formula, space group, system, functional, remark, net moment [μB/atom]
CsCl-type iron monoaluminide, -, -, r²SCAN+SOC, -, 0.40
Cr2AgS4, Fd-3m, parallel magnetic moments, HSE06, -, 0.77
ErZrCo2, Fm-3m, -, r²SCAN-L, -, 1.03
Mn2FeCoP4, I-4, -, BEEF-vdW, -, 0.28
Ba2CuSi2O7, P-421m, -, r²SCAN0, -, 0.08
Mn2Pd4InSn, R-3m, ferromagnetic (0001) planes stacked antiferromagnetically, PBEsol+SOC, -, 0.00
VZrS2Se2, P-3m1, -, rev-vdW-DF2, -, 0.16
CeAu6Si2, P4/mmm, -, PBEsol+SOC, -, 0.07
MgMnSn, P4/nmm, spins alternating (100) planes, v2-sregTM, -, 0.00
ScNbMnFe, F-43m, -, PBEsol+SOC, -, 0.10
Gd2B3C2, Cmmm, -, r²SCAN, -, 2.06
Gd3NbO7, C2221, +3% shear strain between [010] and [100], TM, -, 1.91
Ba2Ni3O5, Cmmm, -, PBEsol, -, 0.10
LaFe2Si2N, Cmmm, -, r²SCAN, not the ground state, 0.00
BaSrCaRuO6, F-43m, -, r²SCAN+rVV10, not the ground state, 0.20
Mn2CrGaO6, R3, -, r²SCAN, -, 0.50